Calculated properties

AuAg4Te5 (I4/m) by r²SCAN+rVV10 → interband contribution to ε2 at 0.5 eV 124, interband contribution to ε2 at 0.75 eV 59, interband contribution to ε2 at 1 eV 27, interband contribution to ε2 at 1.25 eV 13, interband contribution to ε2 at 1.5 eV 6.6, interband contribution to ε2 at 2 eV 3.0
AlZr4Si (I422) by r2SCAN → interband contribution to ε2 at 3 eV 12, interband contribution to ε2 at 5 eV 7.7
Ga2Zn6La (P4/mmm) by r2SCAN → interband contribution to ε2 at 3 eV 20, interband contribution to ε2 at 5 eV 4.0
LaScNi2Si2 (P-3m1) by r2SCAN → interband contribution to ε2 at 3 eV 13, interband contribution to ε2 at 5 eV 8.4
Ga3Cu8 (C2/m) by r2SCAN → interband contribution to ε2 at 0.5 eV 50, interband contribution to ε2 at 0.75 eV 23, interband contribution to ε2 at 1 eV 12, interband contribution to ε2 at 1.25 eV 7.6, interband contribution to ε2 at 1.5 eV 7.7, interband contribution to ε2 at 2 eV 10
ZnAu2Cu9 (P4/mmm) by r2SCAN → interband contribution to ε2 at 3 eV 6.7, interband contribution to ε2 at 5 eV 5.7
SnPdAs (F-43m) by r2SCAN → interband contribution to ε2 at 3 eV 15, interband contribution to ε2 at 5 eV 8.4
AuY2Te (Cmcm) by r²SCAN+rVV10 → interband contribution to ε2 at 3 eV 5.8, interband contribution to ε2 at 5 eV 8.6
MgAg2Sn (P4/mmm) by r2SCAN → interband contribution to ε2 at 0.5 eV 63, interband contribution to ε2 at 0.75 eV 35, interband contribution to ε2 at 1 eV 25, interband contribution to ε2 at 1.25 eV 16, interband contribution to ε2 at 1.5 eV 14, interband contribution to ε2 at 2 eV 31
La2Pt5B (I4mm) by r2SCAN → interband contribution to ε2 at 3 eV 13, interband contribution to ε2 at 5 eV 10
Sn4Cu3NiLa2 (P-4m2) by r2SCAN → interband contribution to ε2 at 0.5 eV 67, interband contribution to ε2 at 0.75 eV 27, interband contribution to ε2 at 1 eV 23, interband contribution to ε2 at 1.25 eV 21, interband contribution to ε2 at 1.5 eV 20, interband contribution to ε2 at 2 eV 17
GaTa5 (Cmmm) by r2SCAN → interband contribution to ε2 at 0.5 eV 92, interband contribution to ε2 at 0.75 eV 63, interband contribution to ε2 at 1 eV 43, interband contribution to ε2 at 1.25 eV 31, interband contribution to ε2 at 1.5 eV 24, interband contribution to ε2 at 2 eV 25